DFT results

compound & system & theory & remark & transition-state interatomic distance of the Al–N bond made in the reaction [Å] & transition-state interatomic distance of the H–N bond made in the reaction [Å] & transition-state interatomic distance of the H–C bond made in the reaction [Å] & TS bond length of the shorter of the two N–H bonds that are cleaved [Å] & TS bond length of the longer of the two N–H bonds that are cleaved [Å] & d(Al–C) at the TS (bond cleaved) [Å] \\
\hline
AlN(10-10) passivated with NH2 on Al and H on N, one on each top-layer atom & reaction N-AlMe2* + N2H4 → N-AlMe(NHNH2)* + CH4 (co-reactant's ligand exchange; following N-H* + AlMe3 → N-AlMe2* + CH4; the grafted Al is bonded to one N and one NH2 of the surface), in-plane supercell area 0.93 nm² & r2SCAN+rVV10 & the saddle covers only part of the step & 1.82 & 1.02 & 1.35 & 1.45 & 2.73 & 2.11 \\